DFT results

According to rev-vdW-DF2, SiHI3 adsorbed on the Si-terminated TiSi(210) surface (b < c < a) (remark: this method missed its lab check; an adsorbate has partly split; some starts fell apart, so it may be short-lived) has an adsorption energy E_ads (negative = bound) of -2.28 eV and a ΔE_f (vs. HI(g), SiH4(g), H2(g)) of -4.30 eV.

According to r²SCAN, an O atom (bonded to 1 In, 1 Ga and 1 Zn; 3.08 Å from the defect) at an O vacancy holding one H (charge +1; as H on metal; the missing O was bonded to 1 In, 1 Ga and 2 Zn; nearest metals Ga at 1.9 Å, Zn at 2.0 Å, Zn at 2.4 Å, In at 2.8 Å and Zn at 3.6 Å) in amorphous oxide with a metal composition of In:Ga:Zn = 1:3:6 (remark: such values missed their lab check; a learned potential made the glass) has a ¹⁷O quadrupolar coupling constant C_Q of 4.41 MHz and an asymmetry parameter of the nuclear quadrupole interaction of 0.62.

According to LAK on r2SCAN geometries, an O atom (bonded to 2 In and 1 Ga; 2.73 Å from the defect) at interstitial H (charge -1; as H on metal; nearest metals In at 1.8 Å, In at 2.0 Å, Ga at 2.8 Å, Zn at 3.3 Å and Zn at 3.4 Å) in amorphous oxide with a metal composition of In:Ga:Zn = 4:2:3 (remark: such values missed their lab check; a learned potential made the glass; usually not the lowest form at this charge; includes a lasting rearrangement of the glass) has a ¹⁷O quadrupolar coupling constant C_Q of 4.71 MHz.

At the PBEsol + Boltzmann transport with a constant mean free path level, ScNi2 (space group Fd-3m) (r2SCAN structure) (remark: the same calculation in r2SCAN missed its lab check) shows a 295 K ordinary Hall coeff. (low field, − for electrons, + for holes) of 0.784 ×10⁻¹⁰ m³/C.

According to ωB97M-V/SMD//B3LYP-D4 with no outer waters, [Co(H2O)6]²⁺ + C5H7O2⁻ = [Co(C5H7O2)(H2O)4]⁺ + 2 H2O (aqueous) (ligand, in any protonation state: acetylacetonate) (remark: this method missed its lab check; the method's mean absolute error on like measurements is 8.1 log units) has a common logarithm of the equilibrium binding constant at 25 °C of 14.4 and a standard Gibbs free energy of reaction at 25 °C of -82.3 kJ/mol.

At the r²SCAN level, Cu3Sn (space group P63/mmc) (structure optimized with r2SCAN) shows a v_F (Fermi-surface average) of 10.9 ×10⁵ m/s.

At the r2SCAN+rVV10 level, the P21/c monoclinic phase of Hf0.5Zr0.5O2 with Ge dopants on 6.25% of cation sites and Ti co-dopants on 6.25% (zero external stress, random alloy modelled by one Hf14Zr14Ge2Ti2O64 SQS) (remark: not checked against measurements) shows a shortest pseudocubic lattice parameter of 5.081 angstrom, a middle pseudocubic lattice parameter of 5.125 angstrom and a long-axis lattice parameter of the pseudocubic cell of 5.309 angstrom.

According to LDA on r2SCAN+rVV10 geometries, Y on the Hf sublattice paired with a missing O atom at the 180° ferroelectric domain wall on (100) in polar orthorhombic (Pca2₁) HfO2 (tetragonal mode preserved across the wall, polar layers in registry, charge state +1, defect pair at (0.5, 0, 0.5) and (0.25, -0.25, 0.75) in the nonpolar parent cell, 3-fold coordinated O site, one pair per 51 Å² of wall, wall motion with O remaining inside its cation tetrahedron) (remark: not checked against measurements; depends on the cell's width) has a barrier to domain-wall motion in the defect-free reference, same wall area of 0.316 eV.

According to r2SCAN+rVV10, the reaction [O]* + MoO2Cl2 → Cl* + [O]MoO2Cl* at a full inhibitor layer of butanoic acid (bound by nPrCOOH → C4H7O* + O* + ½ H2; 3.9 per nm²) on clean molybdenum (110) surface (supercell area of 1.54 nm²) has a Bader atomic charge of the O atom taking part in the reaction, at the transition state of -1.13 e and a Bader atomic charge of the Cl atom taking part in the reaction, at the transition state of -0.57 e.

According to r2SCAN on r2SCAN+rVV10 geometries, one Kr atom in SiO2 with an amorphous structure (most stable location in one simulation box, center-to-nearest-atom distance in undisturbed glass: 3.54 Å, shortest contact: Kr···O 3.55 Å) (remark: not checked against measurements; a learned potential made the glass) has an incorporation energy relative to the isolated gas species (negative if bound) of -0.12 eV.

According to scalar-relativistic Hartree-Fock, an isolated system of one neutral aluminum atom and one neutral tellurium atom (energies in the center-of-mass system, classical scattering by the repulsive branch of the lowest state identified) (remark: not checked against measurements) has a momentum-transfer cross section at 100 eV of 4.06 Å², a momentum-transfer cross section at 300 eV of 2.39 Å², a momentum-transfer cross section at 1000 eV of 1.22 Å² and a momentum-transfer cross section at 3000 eV of 0.574 Å².

At the r2SCAN+rVV10 level, one CO2 molecule in hydrogenated amorphous silicon carbonitride (SiCN:H) with 21% H (modelled as Si46N32C26H28) (at one cell's lowest site, centred 1.59 Å from the nearest atom of the undisturbed glass, closest contact O to H 1.94 Å, at rest) (remark: the glass is a bond-switching model; for the intact gas, which may also react with the glass) shows a 7th highest harmonic frequency of the guest (host atoms fixed) of 140 cm^-1, a 8th highest harmonic frequency of the guest (host atoms fixed) of 120 cm^-1 and a 9th highest harmonic frequency of the guest (host atoms fixed) of 70 cm^-1.

At the HSE06 on r2SCAN geometries level, an In atom (bonded to 5 O; 3.54 Å from the defect) at interstitial H (charge +1; as a hydroxyl; nearest metals Ga at 2.3 Å, Zn at 2.4 Å, Zn at 2.5 Å, Ga at 2.6 Å and Zn at 3.2 Å) in amorphous InGaZnO4 quenched at 3 K/ps (remark: such values missed their lab check, which had only other elements; a learned potential made the glass) shows a ¹¹⁵In nuclear quadrupole coupling constant (C_Q) of 268 MHz.

At the RPBE//rev-vdW-DF2 level, the reaction Ir(CH2CHCCH2)(Cp)* → Ir(Cp)* + CH2CHCCH2* on Ir(111) shows an energy barrier for the surface reaction from the adsorbed initial state of 0.10 eV.

At the binary-encounter-Bethe (BEB) theory on Hartree-Fock orbitals with an ωB97M-V threshold level, gaseous CH2CN (name: cyanomethyl radical) (remark: not checked against measurements) shows an electron-impact TICS at 12 eV of 0.104 Å², an electron-impact TICS at 15 eV of 0.467 Å², an electron-impact TICS at 20 eV of 1.48 Å², an electron-impact TICS at 30 eV of 3.26 Å², an electron-impact TICS at 50 eV of 4.90 Å² and an electron-impact TICS at 70 eV of 5.35 Å².

According to optB88-vdW//rev-vdW-DF2, the reaction CH3OH* → CH3O* + H* on Al-terminated RuAl(100) (remark: not checked against measurements) has an energy change of the surface reaction, each species adsorbed on its own of -1.09 eV.

According to r²SCAN, the N_O defect in a-Ga-Zn-O (Ga/Zn = 2/1) (charge 0, with N bonded to Ga at 1.88 Å, Zn at 1.98 Å, Ga at 2.01 Å) (remark: a learned potential made the glass) has a net Bader charge of that nitrogen atom of -1.17 e.

According to r2SCAN+rVV10, the reaction RuCp2 → C10H9Ru* + H* (dissociative adsorption) on pristine Ru(0001) surface (surface supercell of 1.01 nm²) has a zero-point vibrational contribution to the activation energy out of the adsorbed precursor state of -0.18 eV, a ΔE_ZPE of the TS with respect to the separated reactants of -0.23 eV, a change in the pre-reaction adsorption energy on including ZPE of -0.06 eV and a zero-point vibrational energy (ZPVE) correction to the reaction energy of the product relative to the separated reactants of -0.20 eV.

At the r2SCAN+rVV10 level, wurtzite-structure GaN containing 25 at.% strontium and 25 at.% germanium relative to total cations (zero external stress, random alloy modelled by one Ga24Sr12Ge12N48 SQS, no domain walls) (remark: this method missed its lab check; the gap is narrow, which makes responses unsure) shows a piezoelectric strain coefficient d33 of 5.4 pm/V, a piezoelectric strain coefficient d31 of -2.2 pm/V, a piezoelectric strain coefficient d15 of -2.9 pm/V and a d33,f (clamped film, along c) of 3.80 pm/V.

At the r2SCAN+rVV10//rev-vdW-DF2 level, the SiH3 adsorbate on the silicon-terminated (111) face of C54-structured TiSi2 already covered by 8.8 additional silicon atoms per square nanometer (A = 1.36 nm²) (remark: the same calculation in rev-vdW-DF2 missed its lab check on clean surfaces) shows a reaction energy of formation from gaseous SiH4 and gaseous H2 of -0.63 eV and an adsorption energy relative to that on the clean surface (positive = destabilized) of -0.21 eV.

According to transition-state theory on RPBE//r2SCAN+rVV10, the reaction AsH3(g) → AsH2* + H* (dissociative adsorption; AsH2 goes to the Ge adatom and H to the Ge rest atom) at an adatom and the nearest rest atom (bare Ge and bare Ge) on clean Ge(111)-2×2 with adatoms (1.66 nm² cell) (remark: r2SCAN+rVV10 missed its lab check on barriers) has a log10 r (r in s⁻¹ per free site), from the gas phase at 1 Torr and 300 °C of -2.5, a log10 r (r in s⁻¹ per free site), from the gas phase at 1 Torr and 400 °C of -1.7 and a log10 r (r in s⁻¹ per free site), from the gas phase at 1 Torr and 500 °C of -1.1.

At the B2GP-PLYP-D3(BJ)//ωB97X-D3(BJ) level, the gas-phase dissociation Sn(hmds) → Sn + hmds (hmds: bis(trimethylsilyl)amido) (remark: not checked against measurements; an atom's spin-orbit lowering may be too small) shows a 0 K bond dissociation energy of 3.44 eV.

At the r²SCAN level, an O atom (bonded to 3 In and 1 Zn; 3.48 Å from the defect) at interstitial H (charge -1; as H on metal; nearest metals In at 1.9 Å, In at 1.9 Å, Zn at 2.8 Å, Zn at 2.9 Å and In at 3.1 Å) in amorphous In-Zn-O with In:Zn = 5:1 (remark: such values missed their lab check; a learned potential made the glass; usually not the lowest form at this charge; includes a lasting rearrangement of the glass) shows a ¹⁷O quadrupolar coupling constant C_Q of -2.68 MHz and an asymmetry parameter of the nuclear quadrupole interaction of 0.51.

At the PBE0-D3(BJ) on r2SCAN+rVV10 geometries level, one Ar atom in amorphous sp²-bonded BN (at one cell's bottleneck, in a ring of 9 B and 9 N atoms, centred 2.13 Å from the nearest atom of the undisturbed glass, closest contact Ar to N 2.53 Å) (remark: not checked against measurements; the glass is a bond-switching model; bonds of the glass change; counted from a lower form of the glass) shows a diffusion activation energy E_D (maximum along the most favourable pathway through the glass, measured from the most stable site) of 1.63 eV.

At the ωB97M-V/SMD//B3LYP-D4 with no outer waters level, [Zr(C3H3O4)(OH)(H2O)5]²⁺ dissolved in water (dodecahedral, singlet, ligand bound by 2 carboxyl O, protonated at carboxyl O; ligand, in any protonation state: malonate) shows a net atomic charge of zirconium from intrinsic atomic orbitals of 1.78 e, an intrinsic atomic orbital charge on the malonate ligand of -0.41 e, an IAO group charge averaged over the water ligands of 0.21 e, an IAO partial charge of the OH ligand of -0.40 e and a maximum hydrogen IAO charge of 0.446 e.

At the ωB97M-V/SMD//B3LYP-D4 with 12 explicit outer waters level, [Si(C6H6O7)(OH)2(H2O)] (solvent: water) (trigonal bipyramidal, singlet, ligand bound by 1 alcohol O and 1 carboxyl O, protonated at carboxyl O ×2; ligand, in any protonation state: citrate) shows a net intrinsic atomic orbital charge of the outer-sphere water molecules of 0.29 e.

According to r²SCAN, an unsupported (111) film with a thickness of 1.13 nm, made of AlPt (space group P213) (thickness: 16 atomic layers, faces: nonequivalent, top termination: Pt, cut 0.87 Å above the next Al layer, T: 300 K, current direction: [10-1], projection: atomic spheres) has a fraction of the ballistic conductance carried by layer 1 from the top (Pt) of 5.8 %, a fraction of the ballistic conductance carried by layer 2 from the top (Al) of 3.7 %, a fraction of the ballistic conductance carried by layer 3 from the top (Pt) of 16.2 %, a fraction of the ballistic conductance carried by layer 4 from the top (Al) of 0.6 %, a fraction of the ballistic conductance carried by layer 5 from the top (Pt) of 7.3 % and a fraction of the ballistic conductance carried by layer 6 from the top (Al) of 2.4 %.

According to PBEsol ΔSCF on HSE06 geometries, a C atom (bonded to 3 Si at 1.78 to 1.81 Å; 1.9 Å from the defect's centre; 1.2 Å into the 4H-SiC from the interface) at interstitial H (charge -1; 0.6 Å into the amorphous SiO2 from the interface) in a stack of SiO2 on (1-100) 4H-SiC (remark: atoms' shifts narrowly missed their lab check; one small model of the interface; the H stays a proton, with its electrons on the stack's own atoms) has a C 1s CLS vs. the mean BE inside defect-free 4H-SiC of -1.86 eV, an initial-state C 1s CLS vs. the mean line of the defect-free 4H-SiC interior of -1.85 eV and a C 1s CLS, final-state part (ref. mean line inside defect-free 4H-SiC) of -0.01 eV.

At the HSE06 level, Se substituting for O in α-aluminum oxide (N↑ − N↓ equivalent to 1 μB at q = +1 and 0 μB at q = 0) (remark: one charge is never the lowest (negative U); such values missed their lab check) shows a relaxation energy in charge state +1, from the equilibrium geometry of charge state 0 of 1.14 eV, a Huang–Rhys factor in charge state +1, starting from the geometry of charge state 0 of 16, a ħΩ (charge +1, +1/0 configuration coordinate) of 59 meV, a relaxation energy in charge state 0, from the equilibrium geometry of charge state +1 of 1.22 eV, a Huang–Rhys factor in charge state 0, starting from the geometry of charge state +1 of 17 and a ħΩ (charge 0, +1/0 configuration coordinate) of 63 meV.

According to LDA, TiO2:Al,F (rutile, 1 Al_Ti + 1 F_O in 8 f.u.) (lowest-energy ordering found, (110) film commensurate with its RuO2 substrate, monoclinic Cm, ideal rutile axes chosen so that a ≤ b, single domain, mechanically clamped response at 0 K) (remark: the same calculation in r2SCAN+rVV10 missed its lab check; the cell is polar, so this may be a frozen ferroelectric's response; undoped rutile TiO2 comes out much too soft) has an out-of-plane differential permittivity averaged over fields from −1 to +1 MV/cm of 139, an out-of-plane induced polarization at 1 MV/cm (stiffer sense) of 9.55 μC/cm² and an out-of-plane energy storage density at 1 MV/cm (stiffer polarity) of 4.39 J/cm³.

According to HSE06 on r2SCAN geometries, a Zn atom (bonded to 4 O at 1.86 to 2.08 Å) in amorphous oxide with a metal composition of In:Ga:Zn = 3:1:2 (pristine, quenched model 6) (remark: such values missed their lab check; a learned potential made the glass) has a ⁶⁷Zn NQCC (C_Q) of -34.4 MHz.

According to HSE06, a-InGaZnO (In:Ga:Zn = 2:2:1) with one O atom replaced by N (4-site mean, nearest neighbours of the replaced O: 1 In, 2 Ga) (remark: a learned potential made the glass; not checked against measurements, and a related check on crystals missed; a single hole may be bound too weakly) has a (+1/0) CTL below the CBM of 1.13 eV, a (0/−1) CTL below the CBM of 0.73 eV, a (+1/0) CTL above the VBM of 1.35 eV and a (0/−1) CTL above the VBM of 1.75 eV.